Simulation summary

the second transition state in the aqueous cleavage of the Ga-O bond of Ga(OH)2(H2O)-OSn(OH)3 (a cluster model of an oxide of In, Ga, Zn or Sn, such as IGZO or ITO) by HF (3 further explicit waters, etchant at 1 mol/L, a path on which the metal first binds the new group; at this point: Ga-O breaks) was studied in B3LYP-D4/C-PCM, where its imaginary-mode frequency νi (magnitude) equals 34 cm-1.

Within LAK on r2SCAN geometries, an O atom (of a hydroxyl; neighbours Zn at 1.95 Å (which has 4 O), In at 2.26 Å (5 O), In at 2.47 Å (7 O); H at 0.972 Å; 0.97 Å from the defect) at interstitial H (charge -1; as a hydroxyl; nearest metals Zn at 2.6 Å, In at 2.8 Å, Ga at 2.8 Å, In at 2.8 Å and Zn at 2.9 Å) in amorphous In-Ga-Zn oxide (In:Ga:Zn = 3:1:2) (remark: such values missed their lab check; a learned potential made the glass; it may ionize in a larger cell; metals trap two of the electrons, and in HSE06 such forms are almost never as stable as charge +1) is found to have a ¹⁷O quadrupolar coupling constant C_Q of -7.12 MHz and an electric field gradient asymmetry parameter of 0.12.

The vacancy-O pair (Va_N–O_N) in beta-N4Si3 in P6_3/m (on N bonded to 3 Si at 1.73 Å on average and N bonded to 3 Si at 1.74 Å on average, magnetization 0 μB per cell at charge +2 and 1 μB per cell at charge +1, not the lowest-energy form at charge +1) was studied in HISS (remark: one charge is never the lowest (negative U); the pair isn't bound at some charges; this method missed its lab check), where its charge-state transition level (+2/+1) referenced to the VBM equals 3.65 eV and its charge-state transition level (+2/+1) under the CBM equals 2.97 eV.

Ir on the Ga site (Ir_Ga) in AsGa (q = 0, S = 1, approx. Cs point group) was studied in r2SCAN on HSE06 geometries (remark: the ground state is unsure), where its spin population summed over all As atoms equals 0.75 electrons, its spin population summed over all Ga atoms equals 0.37 electrons and its spin population summed over all Ir atoms equals 0.89 electrons.

H_i at the 30° Sb-core Shockley partial in AlSb in F-43m (Burgers vector 1/6⟨112⟩, line along ⟨110⟩, glide plane (111), core structure: glide set, with its core atoms paired along the line, one defect per 17.5 Å of line) was studied in HSE06 on r2SCAN geometries (remark: not checked against measurements; includes the potential of a charged line, which depends on the cell), where its core-site defect level (+1/0) above bulk Ev equals 0.24 eV and its core-site defect level (0/-1) above bulk Ev equals 0.28 eV.

8-formula-unit perovskite CaTiO3 supercell with 1 La_Ca and 1 K_Ca (lowest arrangement found, stress-free, space group R3, pseudocubic axes a ≤ b ≤ c) was studied in DFT (PBEsol) (remark: the same calculation in PBEsol on the r2SCAN+rVV10 structure missed its lab check), where its electronic dielectric constant along a equals 5.94, its high-frequency dielectric constant along b equals 5.94 and its optical dielectric constant along the c axis equals 5.94.

the reaction HCOOH* → HCO* + OH* on Ru(10-15) precovered with 1.8 PhEt per nm² (1.69 nm² cell, PhEt: ethylbenzene) was studied in harmonic transition-state theory on RPBE//rev-vdW-DF2 (remark: any barrier to entering the layer is left out), where its log10 of the reactive sticking coefficient at 300 °C, neglecting site blocking by the layer equals -6.3.

gaseous GaMe3(thf) (name: trimethyl(tetrahydrofuran)gallium) was studied in binary-encounter-Bethe (BEB) theory on Hartree-Fock orbitals with an ωB97M-V threshold (remark: this method missed its lab check), where its maximum of the total ionization cross section σ_ion(E) for electron collisions equals 23.4 Å².

Within r2SCAN+rVV10//rev-vdW-DF2, the reaction OCCH2CC(O)O* → CH2CC(O)O* + CO* on Ir(100) (remark: the same calculation in rev-vdW-DF2 missed its lab check) is found to have an activation energy from the adsorbed reactant of 0.78 eV.

Within RPBE on rescaled rev-vdW-DF2 geometries, atomic hydrogen occupying a subsurface interstice of aluminum/ruthenium-terminated RuAl(110) (H: 1.3 at./nm², strongest-binding site ≤ 2.15 Å deep) (remark: the same calculation in rev-vdW-DF2 missed its lab check on pure metals) is found to have a reaction energy ΔE for 1/2 H2(g) → absorbed H (ΔE < 0 exothermic) of 0.47 eV and an energy with respect to surface-adsorbed H of 1.02 eV.

Within r2SCAN-D4//ωB97X-D3(BJ), the reactant adduct in the vapor-phase ligand-exchange step PtF6 + Al(CH3)2Cl → PtClF5 + Al(CH3)2F (triplet state) (remark: not checked against measurements; strong spin-orbit coupling is left out) is found to have an enthalpy at 298 K with respect to the infinitely separated reactants of -295.7 kJ/mol.

Within ωB97X-D3(BJ), the gas-phase proton-transfer reaction MoHCl4 + H2 → MoH2Cl3 + HCl is found to have an entropy of reaction at 298 K and 1 bar of 38.1 J/(mol K) and a ΔZPE of reaction of 2.4 kJ/mol.

Within r2SCAN+rVV10, the reaction O-SiMe2(OMe)* + O3 → O-SiMe(OMe)(OOOMe)* (oxidant's insertion; following O-H* + SiMe2(OMe)2 → O-SiMe2(OMe)* + MeOH; the grafted Si is bonded to one O of the surface) on α-cristobalite SiO2(101) surface with a single-silanol density of 4.9 nm⁻² (lateral cell area of 1.63 nm²) is found to have a TS distance between the Si and O atoms that become bonded of 1.95 Å, a TS distance between the C and O atoms that become bonded of 3.04 Å, a d(Si–C) at the TS (bond cleaved) of 2.07 Å and a lower bound on ν_imag at the transition state of 217 cm-1.

a shorted FeCAP made of (001)-oriented Pca21 ZrO2 and W(110) electrodes (8 cation planes thick, bcc W strained to fit the film, abrupt single-domain model, polarization counted from cubic fluorite, with 1/2 O removed and 1/2 F added for each outermost cation at its top interface, at the top electrode) was studied in RPBE on r2SCAN+rVV10 geometries (remark: the same calculation in r2SCAN+rVV10 missed its lab check; includes any change in the interface's bonding), where its change in electron Schottky barrier height on polarization reversal (P away from minus toward the electrode) equals -0.14 eV.

Mn on the Al site (Mn_Al) in ordered AlSb0.5As0.5 in P-4m2 (ordered alloy, elemental reference states for all atomic chemical potentials) was studied in r2SCAN+rVV10 with HSE06 band edges (remark: not checked against measurements), where its formation energy ΔEf with the Fermi level at the center of the bandgap equals 0.82 eV and its preferred defect charge q with the electron chemical potential at mid-gap equals -1 e.

Within RPBE//rev-vdW-DF2, the reaction WO2Cl2* + AlH2* → AlH2Cl* + WO2Cl* on W(110) (remark: this method puts whole depositions too far uphill; a pose with a barely broken bond is lower) is found to have a reaction energy with each species adsorbed separately of -1.11 eV.

the reaction Rh(MeCp)(chd)* → Rh(cyclo[CH2CHCHCHCHCH])(MeCp)* + H* on Rh(111) precovered with 7.6 O per nm² (1.57 nm² cell, chd: 1,3-cyclohexadiene) was studied in RPBE//rev-vdW-DF2 (remark: includes a transfer of charge that depends on the cell, and is probably overstated; the layer has a lower arrangement that the search missed; the layer rearranges into a higher form than its reference, and a lower one may exist; the search may have missed a lower arrangement of the layer), where its activation energy from the adsorbed reactant equals 0.88 eV.

Within r2SCAN meta-GGA, RuSi in Pm-3m (sheared along [1-11] on (110), cell otherwise free to relax) (remark: this method missed its lab check; in r2SCAN an instability sets in before the peak) is found to have a theoretical strength in shear τth (first local maximum of the Cauchy stress) of 19.0 GPa and a ratio of ideal shear strength to shear modulus of 0.148.

a lone Cl ad-atom on Ta(100) was studied in r2SCAN+rVV10 (remark: this method missed its lab check on barriers), where its lowest-barrier direction's hop activation energy equals 0.221 eV.

Cl on a Co site at the Σ5 (310)[001] symmetric tilt grain boundary of CaF2-type CoSi2 (solute on the Co site 1.2 Å away from the interface plane, boundary area of 0.89 nm² per solute atom) was studied in r2SCAN meta-GGA (remark: not checked against measurements), where its segregation energy relative to a substitutional site in bulk CoSi2 (negative = favorable segregation) equals -0.59 eV.

P on the O site (P_O) in ordered Hf0.5Zr0.5O2 in Cmmm (site 4g, first coordination shell of 1 Hf and 2 Zr, d_avg = 2.10 Å) was studied in r2SCAN meta-GGA, where its minimum P–O interatomic distance in charge state +7 equals 1.55 Å and its Δr(P) from the lattice site, q = +7 equals 1.85 Å.

Within r2SCAN meta-GGA, Mg-for-Al substitution at the (211) twin boundary in θ-CuAl2 (substitutional at the most open Al site, one solute per 0.74 nm²) (remark: not checked against measurements) is found to have a segregation energy relative to a substitutional site in bulk CuAl2 (negative = favorable segregation) of -0.12 eV.

a supported 4-atom Nb cluster on hydroxylated m-HfO2(-111) bearing 2.3 terminal and 2.3 bridging OH groups per square nanometre (putative global minimum, unreacted with the surface) was studied in rev-vdW-DF2 (remark: the same calculation in r2SCAN+rVV10 missed its lab check; may include a change of the surface itself; rests on an intact structure that is metastable against reacting with the surface), where its energy cost of splitting off one atom as an isolated adatom equals 3.09 eV.

Within r2SCAN+rVV10, one Hf atom on free-standing monolayer 1T-HfSe2 with two Se vacancies, one in each face and as close as they can be (at the transition state for passing through) is found to have an absolute out-of-plane displacement from the sheet mid-plane of 0.94 Å, a QTAIM charge of Hf of 0.73 e, a nearest-neighbour Hf–Se distance of 2.77 Å, a shortest Hf-Hf separation of 2.81 Å and an E_def(sheet) of 1.09 eV.

Li diffusion by exchange with a vacancy in AlOs in Pm-3m (Al-site substitutional–vacancy pair, vacancy also on the Al site) was studied in optB86b-vdW on r2SCAN geometries (remark: not checked against measurements; a lower, disordered structure isn't counted; a lower path may be missing; activation energies built on it missed their lab check), where its activation energy for migration in three dimensions equals 3.20 eV and its peak energy of the highest impurity–vacancy exchange step, measured from the most strongly bound impurity–vacancy pair equals 3.20 eV.

a free-standing (101) film of 6 cation layers cut from tetragonal (P42/nmc) HfO2 (indexed on a 3.6 × 3.6 × 5.2 Å cell, with 2 H2O taken up on each face, doped with 2 Gd for Hf and 1 O vacancy per 45 Å² cell, dopants in the second cation layer at the face with the lower vacuum level before doping) was studied in r2SCAN+rVV10 (remark: not checked against measurements), where its average ECN of Gd equals 7.6, its mean Gd bond distance equals 2.349 Å, its mean net atomic charge of Gd from Bader analysis equals 2.13 e, its minimum Gd–Gd separation equals 3.54 Å, its minimum Gd–oxygen vacancy separation equals 3.61 Å and its change in bond vectors far from the dopant atoms (mean) equals 0.04 Å.

the reaction TiCl4* → TiCl3* + Cl* on Si-terminated C54-TiSi2(111) precovered with 8.8 CH3 per nm² (1.36 nm² cell) was studied in RPBE//rev-vdW-DF2 (remark: the surface itself rearranges; may include a further rebuilding of the surface), where its transition-state energy referenced to the vapor-phase reactant equals 2.58 eV.

Within r2SCAN+rVV10, a free-standing (010) film of 6 cation layers cut from polar orthorhombic (Pca21) ZrO2 (polar axis c, 2×1 cell, bare, doped with 2 La for Zr and 1 O vacancy per 54 Å² cell, dopants in the second cation layer) (remark: this method missed its lab check; the doped film is only metastable with the dopants in the middle) is found to have a segregation energy relative to the film center (negative if favorable) of -0.024 eV per La.

Within r2SCAN+rVV10, the etch step (*Ge)(*Si)(*SiF)GeF + F(g) → (*Ge)(*Si)GeF2 + *SiF• (F• breaking the Ge-Si dimer bond, from the Ge side) on Si0.5Ge0.5(100)-(2×1), with one F on each dimer atom (at a site where one Ge atom starts bonded to F at 1.74, Si at 2.40, Si at 2.47, Ge at 2.44 Å, 1.22 nm² cell) (remark: one random arrangement of the alloy) is found to have a d(Ge–F) of the new bond in the product of 1.74 Å.

Within LAK on r2SCAN geometries, an In atom (bonded to 5 O; 2.87 Å from the defect) at an O vacancy holding two H (charge 0; as two H on metals; the missing O was bonded to 3 In and 1 Zn; nearest metals Zn at 2.3 Å, In at 2.3 Å, In at 2.4 Å, In at 2.5 Å and In at 3.0 Å) in a-InGaZnO (In:Ga:Zn = 1:3:6) (remark: such values missed their lab check, which had only other elements; a learned potential made the glass) is found to have a nuclear quadrupole interaction constant C_Q(¹¹⁵In) of 140 MHz.

Within r2SCAN meta-GGA, an O atom (bonded to 3 Ga; 2.79 Å from the defect) at an O vacancy holding one H (charge +1; as H on metal; the missing O was bonded to 3 Ga; nearest metals Ga at 1.9 Å, Ga at 1.9 Å, Ga at 2.2 Å, Ga at 3.2 Å and Ga at 3.4 Å) in amorphous Ga2O3 (remark: such values missed their lab check; a learned potential made the glass) is found to have a ¹⁷O quadrupolar coupling constant C_Q of 5.99 MHz and an electric field gradient asymmetry parameter of 0.37.

Within PBEsol on HSE06 geometries, interstitial H (charge +1; 3.8 Å into the amorphous GeO2 from the interface; nearest its centre are H at 0.0 Å, O at 1.0 Å and O at 1.8 Å) in a stack of GeO2 on Ge(001) (remark: atoms' shifts narrowly missed their lab check; one small model of the interface) is found to have an initial-state Ge 2p binding energy shift due to the defect, for a single atom 3.5 Å from the defect centre of 0.52 eV, a defect-induced chemical shift of the oxygen 1s binding energy (initial state, one atom, lower-valued of 2 environments at 3.6 Å from the defect centre) of 0.77 eV and a change in O 1s binding energy on introducing the defect (initial-state model, single atom, higher in value of 2 kinds of site 3.6 Å from the defect centre) of 0.83 eV.